Calculated properties

amorphous In-Ga-Zn oxide (In:Ga:Zn = 2:2:1), O atom (bonded to 2 In and 2 Zn; 3.36 Å from the defect) at interstitial H (charge +1; as a hydroxyl; nearest metals Ga at 2.5 Å, Zn at 2.6 Å, In at 2.8 Å, In at 2.8 Å and In at 3.0 Å) by LAK on r2SCAN geometries (remark: such values missed their lab check; a learned potential made the glass) → ¹⁷O quadrupole coupling constant (C_Q) 3.10 MHz
amorphous InGaZnO<sub>4</sub> (a-InGaZnO<sub>4</sub>), O atom (bonded to 1 Ga and 2 Zn; 3.41 Å from the defect) at an O vacancy (charge 0; the missing O was bonded to 3 In and 1 Zn; nearest metals Zn at 1.6 Å, In at 2.0 Å, In at 2.3 Å, In at 2.5 Å and Zn at 3.0 Å) by LAK on r2SCAN geometries (remark: such values missed their lab check; a learned potential made the glass) → ¹⁷O quadrupole coupling constant (C_Q) 3.36 MHz
amorphous InGaZnO_x (In/Ga/Zn molar ratio 1/1/2), O atom (bonded to 2 Ga and 1 Zn; 3.85 Å from the defect) at an O vacancy holding one H (charge -1; as H on metal; the missing O was bonded to 2 In and 2 Zn; nearest metals In at 1.7 Å, Zn at 1.9 Å, Zn at 2.0 Å, Zn at 2.6 Å and Zn at 3.3 Å) by LAK on r2SCAN geometries (remark: such values missed their lab check; a learned potential made the glass; it may ionize in a larger cell; metals trap two of the electrons, and in HSE06 such forms are almost never as stable as charge +1; includes a lasting rearrangement of the glass) → ¹⁷O quadrupole coupling constant (C_Q) -4.08 MHz
amorphous In-Ga-Zn oxide (In:Ga:Zn = 4:1:1), O atom (bonded to 3 In and 1 Zn; 3.21 Å from the defect) at interstitial H (charge -1; as a hydroxyl; nearest metals In at 2.4 Å, In at 2.5 Å, In at 2.8 Å, In at 2.9 Å and In at 2.9 Å) by HSE06 on r2SCAN geometries (remark: such values missed their lab check; a learned potential made the glass; it may ionize in a larger cell; metals trap two of the electrons, and in HSE06 such forms are almost never as stable as charge +1; includes a lasting rearrangement of the glass) → ¹⁷O quadrupole coupling constant (C_Q) 1.56 MHz
amorphous InGaZnO_x (In/Ga/Zn molar ratio 10/1/1), O atom (bonded to 3 In at 2.01 to 2.14 Å), defect-free, quenched sample 4 by HSE06 on r2SCAN geometries (remark: such values missed their lab check; a learned potential made the glass) → ¹⁷O quadrupole coupling constant (C_Q) 4.05 MHz
amorphous InGaZnO_x (In/Ga/Zn molar ratio 4/2/3), O atom (bonded to 2 In and 2 Zn; 3.44 Å from the defect) at an O vacancy (charge 0; the missing O was bonded to 1 In, 1 Ga and 1 Zn; nearest metals In at 1.4 Å, Zn at 1.9 Å, Zn at 2.7 Å, Ga at 3.1 Å and In at 3.4 Å) by LAK on r2SCAN geometries (remark: such values missed their lab check; a learned potential made the glass) → ¹⁷O quadrupole coupling constant (C_Q) 1.29 MHz
amorphous oxide of In and Ga in the atomic ratio 3:1, O atom (bonded to 3 In; 3.38 Å from the defect) at an O vacancy (charge +2; the missing O was bonded to 4 In; nearest metals In at 2.4 Å, In at 2.5 Å, In at 2.6 Å, In at 3.1 Å and In at 3.2 Å) by r2SCAN (remark: such values missed their lab check; a learned potential made the glass; includes a lasting rearrangement of the glass) → ¹⁷O quadrupole coupling constant (C_Q) 5.17 MHz, EFG tensor asymmetry 0.47
amorphous Ga-Zn oxide (Ga:Zn = 5:1), O atom (bonded to 3 Ga at 1.82 to 1.94 Å), defect-free, quenched sample 2 by r2SCAN with semicore states (remark: such values missed their lab check; a learned potential made the glass) → ¹⁷O quadrupole coupling constant (C_Q) 4.70 MHz
amorphous In-Zn oxide (In:Zn = 1:3), O atom (bonded to 4 Zn at 1.92 to 2.01 Å), defect-free, quenched sample 1 by r2SCAN with semicore states (remark: such values missed their lab check; a learned potential made the glass) → ¹⁷O quadrupole coupling constant (C_Q) 1.59 MHz
amorphous In-Ga-Zn oxide (In:Ga:Zn = 1:3:2), O atom (bonded to 2 Ga and 1 Zn; 3.71 Å from the defect) at interstitial H (charge -1; as a hydroxyl; nearest metals Ga at 2.4 Å, Zn at 2.6 Å, In at 3.0 Å, Ga at 3.1 Å and Zn at 3.3 Å) by HSE06 on r2SCAN geometries (remark: such values missed their lab check; a learned potential made the glass; metals trap two of the electrons, and in HSE06 such forms are almost never as stable as charge +1; includes a lasting rearrangement of the glass) → ¹⁷O quadrupole coupling constant (C_Q) 4.70 MHz